Simulation summary

We ran r2SCAN+rVV10 on triclinic Se6TaV2Zr (P-1) and found that its enthalpy of formation is -1.16 eV per atom. We ran r2SCAN meta-GGA on orthorhombic Al4Ge5Pt (Cmcm) and found that its total magnetic moment per atom is 0.00 μ_B/atom. When orthorhombic Au2MoS6Sn (Imm2) is calculated with r2SCAN+rVV10, the volume per atom is 30.5 Å³ per atom. When rhombohedral Al2N4W (R-3) is calculated with r2SCAN meta-GGA, the enthalpy of formation is -1.08 eV per atom. When monoclinic GaInO6V2 (C2/m) is calculated with r2SCAN+U, the ρ is 5.56 g cm⁻³ and the ΔE vs. competing phases is 12 meV atom⁻¹. We ran r2SCAN+DMFT at 600 K with a fixed double counting, paramagnetic on tetragonal AlGeMn2 (I4/mmm) (double counting: fixed, kelvin: 600) and found that its DMFT spectral gap in the paramagnetic state is 0.0 eV and its largest instantaneous local magnetic moment along one axis from DMFT is 2.89 μB. We ran r2SCAN+rVV10 on the (105) surface plane of tetragonal NOSbTh2 (I-4m2) (remark: may be polar) and found that its γ_surf is 1.35 J m⁻². When LiAlH4 (Cmmm) is calculated with r2SCANh, the weight fraction released as H2 in the first step is 5.31 %. We ran r2SCAN+rVV10 on monoclinic As3ScW (P2_1/m) and found that its enthalpy of formation is -0.60 eV per atom. When fluorite-type SrCl2 (Fm-3m) is calculated with diffusion Monte Carlo on cohesion (with LDA's fixed nodes), the DMC atomization energy per atom is 4.36 eV per atom. Measurements on it find a cohesive energy of 4.23 eV per atom (heats of formation). We ran r2SCAN meta-GGA on the (001) surface plane of orthorhombic ordered TiGe0.5Si1.5 (C222_1) and found that its γ_surf is 1.93 J m⁻². When monoclinic LiMnOs3 (C2/m) is calculated with r2SCAN meta-GGA, the computed energy gap is 0.00 eV. When orthorhombic GaN6Nb3 (Pna2_1) is calculated with r2SCAN meta-GGA, the enthalpy of formation is -0.88 eV per atom. We ran r2SCAN+U on FeTiO3F (P41) and found that its rigidity modulus is 78 GPa and its E-modulus is 204 GPa. We ran r2SCAN+rVV10 on triclinic NiSb2Te5 (P-1) and found that its enthalpy of formation is -0.15 eV per atom. We ran G0W0 with spin-orbit coupling on rhombohedral AlGeTe (R-3m) and found that its computed energy gap is 1.32 eV.